HISS run on α-quartz SiO2, Cu_i, N↑ − N↓ equivalent to 1 μB at q = +2 and 0 μB at q = +1, higher-lying local minimum at q = +1 (remark: one vibration describes it poorly; such values missed their lab check) finished: Huang-Rhys parameter for charge state +2, from the relaxed geometry of charge state +1 = 59, effective phonon energy at charge +2, +2/+1 configuration coordinate = 17 meV, Huang-Rhys parameter for charge state +1, from the relaxed geometry of charge state +2 = 120, effective phonon energy at charge +1, +2/+1 configuration coordinate = 9 meV, spectral width of the emission at T = 0 K (e⁻ capture, initial q = +2) = 0.50 eV, luminescence band width at 0 K for capture of a hole by the defect with charge +1 = 0.48 eV
HISS run on monoclinic HfO2 in P21/c, Ag_i, total magnetic moment 1 μB for q = +2 and 0 μB for q = +1 (remark: one vibration describes it poorly; such values missed their lab check) finished: Huang-Rhys parameter for charge state +2, from the relaxed geometry of charge state +1 = 94, effective phonon energy at charge +2, +2/+1 configuration coordinate = 14 meV, Huang-Rhys parameter for charge state +1, from the relaxed geometry of charge state +2 = 87, effective phonon energy at charge +1, +2/+1 configuration coordinate = 16 meV, spectral width of the emission at T = 0 K (e⁻ capture, initial q = +2) = 0.41 eV